Simulation summary

* one I atom replacing one Al atom 5.3 Å under the Al-terminated (110) face of Al$_3$Ta: rev-vdW-DF2 z(I) − z(top atoms of clean surface) -5.23 Å, displacement Δr of I from its nominal lattice site 0.11 Å, shortest d(I–Ta) 2.82 Å, shortest d(I–Al) 2.84 Å, Bader effective charge of I -1.00 e, maximum host-atom displacement Δr$_{max}$ 0.30 Å
* β-Ga2O3 in C2/m, Sr on Ga's site, charge -1, on the Ga site with 6 O at 1.94 to 2.07 Å, atom: Ga with 4 O at 1.78 to 1.86 Å, 3.4 Å from the defect: HSE06 ΔSCF on r2SCAN geometries (remark: such values missed their lab check, which had only other elements) Ga 2p XPS chemical shift vs. the equivalent site in the defect-free crystal -0.51 eV, Ga 2p core-level binding energy shift relative to the average over Ga sites in the perfect crystal -0.46 eV
* polar orthorhombic (Pca21) Hf0.5Zr0.5O2 with La on 6.25% of the cation sites and compensating vacancies on 1.56% of the O sites, (001) film at +3% biaxial strain, one quasi-random Hf15Zr15La2O63 cell, lowest unconstrained path found for polarization reversal in 32 formula units: HSE06 on r2SCAN+rVV10 geometries (remark: not checked against measurements) ferroelectric switching energy barrier 47.1 meV per formula unit
* OH/H-terminated Si(100)-(2×1) (one of each per dimer, all OH on the same side of the dimer row), surface O atom (bonded to 2 H; donating an H bond to F, donating an H bond to O; 1.0 Å above the adsorbate-free surface's top heavy atom) beside reacted XeF2 (split into Xe (with no bond to the surface) and 2 × F (on Si)), coverage 0.85 × 10¹⁴ cm⁻²: PBEsol ΔSCF on r2SCAN+rVV10 geometries (remark: its lab check passed, but had no case like this; other products may be lower) O 1s core ionization energy (relative to the vacuum level of the surface with no adsorbate, calibrated using one experimental peak) 537.08 eV
* the aqueous equilibrium [Ge(OH)4] + H2O2 ⇌ [Ge(HO2)(OH)3(H2O)], ligand, in any protonation state: peroxide: PBE0-D3(BJ)/SMD//B3LYP-D4 with no outer waters (remark: not checked against measurements, and ωB97M-V/SMD's mean absolute error on binding constants is 8.1 log units) log10 equilibrium constant (25 °C) -7.1
* gas-phase dissociation SiMe2(NHMe) → SiMe2 + NHMe: PBE0-D3(BJ)//ωB97X-D3(BJ) (remark: not checked against measurements) bond dissociation energy at 0 K 3.23 eV
* quartz (silicon dioxide) in P3$_2$21, P on the Si site (P$_{Si}$), most stable geometry for each charge state: r2SCAN (remark: not checked against measurements) lowest eigenvalue of the elastic dipole tensor in charge state -1, with the Fermi level at the VBM (positive for lattice expansion) -3.1 eV, second-largest principal value of the elastic dipole tensor P$_{ij}$ at q = -1 with the Fermi level at the valence band edge (positive sign for expansion) 2.2 eV, largest elastic dipole eigenvalue at charge -1, Fermi energy at the valence-band maximum (positive if the lattice expands) 5.3 eV
* Mo-site-doped 2H-MoSe$_2$ (P63/mmc) with an atomic ratio Ta/(Mo + Ta) of 3.12% (5.0×10²⁰ cm⁻³), bulk layered phase, periodic dopants (q = 0), cell fixed to the undoped r2SCAN+rVV10 lattice: r2SCAN+rVV10 (remark: not checked against measurements; rough, as the carriers share unlike valleys) average linear lattice strain if the cell were allowed to relax -0.029 %, (c − c₀)/c₀ expected on cell optimisation -0.592 %, linear strain transverse to c on releasing the cell constraint 0.252 %, lattice strain Δa/a$_0$ normalised by the number of dopant atoms per unit volume -0.58 Å³, computed bandgap shift caused solely by the dopants' lattice strain -0.034 eV
* dissociative ionisation of gas-phase CH$_2$ClCH$_2$Cl by electron impact, giving CH$_2$Cl⁺, neutral CH$_2$Cl and 2 outgoing electrons, parent molecule: 1,2-dichloroethane: PBE0-D3(BJ)//ωB97X-D3(BJ) thermodynamic threshold (T = 0 K) 12.39 eV
* 4H-SiC in P63mc, interstitial H next to interstitial O, 4H polytype, charge -1, Cs symmetry, local vibrational mode: the 3rd highest of 4: PBEsol at r2SCAN's lattice (remark: the structure may be metastable in r2SCAN) harmonic vibrational wavenumber 1287 cm-1
* aqueous B(OH)$_2$-OB(OH)$_2$ + OH⁻ reaction (B–O cleavage, B$_2$O$_3$ cluster model), 3 additional explicit H₂O, etchant at 1 mol L⁻¹, associative reaction path: PBE0-D3(BJ)/SMD//B3LYP-D4 (remark: this method missed its lab check; the change with temperature is unreliable) common logarithm of the transition-state theory (TST) rate per bond per second in 1 molar etchant at 80 °C 6.5
* *SiCl$_4$ → *SiCl$_3$ + *Cl on t-WSi$_2$(112) (tetragonal phase, Si-terminated): harmonic transition-state theory on optB88-vdW//rev-vdW-DF2 (remark: the same calculation in rev-vdW-DF2 missed its lab check on barriers; the saddle is mainly another motion than the bond's breaking) log10 of the forward rate coefficient in s⁻¹ at 200 °C 7.7, log10 of the forward rate coefficient in s⁻¹ at 300 °C 8.5, log10 of the forward rate coefficient in s⁻¹ at 400 °C 9.1, log10 of the reverse rate constant in s⁻¹ at 300 °C, per site at unit coverages -4.9, log10 of the reactive sticking coefficient at 300 °C -3.0